First-principles data

Formula & System & Functional & Remark & Result \\
\hline
Si–C bond cleavage in the SiC or SiCO cluster model SiF$_{3}$-C(SiH$_{3}$)$_{3}$ by HF in aqueous solution & associative pathway, 3 additional explicit waters, etchant concentration 1 mol/L & ωB97M-V/SMD//B3LYP-D4 & this method missed its lab check; the change with temperature is unreliable & ΔG‡ at 80 °C (maximum rise in G from the reactants or any prior minimum) 139.2 kJ mol⁻¹; log10 k (Eyring, per bond, k in s⁻¹, 80 °C, 1 M etchant) -7.7 \\
the aqueous cleavage of the Si-Si bond of SiHF-Si on an edge of a ten-atom cage cut from silicon and capped with H, as on a (100) face (a cluster model of silicon) by HF2⁻ with NH4⁺ & 3 further explicit waters, etchant at 1 mol/L, its parts already together, associative path & ωB97M-V/SMD//B3LYP-D4 & this method missed its lab check; the change with temperature is unreliable & ΔG‡ at 80 °C (maximum rise in G from the reactants or any prior minimum) 69.2 kJ mol⁻¹; lg(k/s⁻¹) per bond from Eyring theory at 80 °C and c(preassociated etchant) = 1 mol/L 2.6 \\
aqueous-phase rupture of the Si–O linkage by the HF$_{2}$⁻ ion in titanium silicate modeled as the cluster Si(OH)$_{3}$-OTi(OH)$_{3}$ & associative pathway, 3 additional explicit waters, etchant concentration 1 mol/L & ωB97M-V/SMD//B3LYP-D4 & this method missed its lab check; the change with temperature is unreliable; the metal has fewer neighbors than in many solids, so may react far more easily than its film; the metal may hold too few waters; forms with a further bridge, which can be much lower, were left out & ΔG‡ at 80 °C (maximum rise in G from the reactants or any prior minimum) 35.6 kJ mol⁻¹; log10 k (Eyring, per bond, k in s⁻¹, 80 °C, 1 M etchant) 7.6 \\
the aqueous cleavage of the Zr-O bond of Zr(OH)3-OZr(OH)3 (a cluster model of ZrO2) by F⁻ & 3 further explicit waters, etchant at 1 mol/L, a path on which the metal first binds the new group & ωB97M-V/SMD//B3LYP-D4 & this method missed its lab check; the change with temperature is unreliable; the metal has fewer neighbors than in many solids, so may react far more easily than its film; the metal may hold too few waters; ωB97M-V's barriers on metals are below measured ones; forms with a further bridge, which can be much lower, were left out & ΔG‡ at 80 °C (maximum rise in G from the reactants or any prior minimum) 55.1 kJ mol⁻¹ \\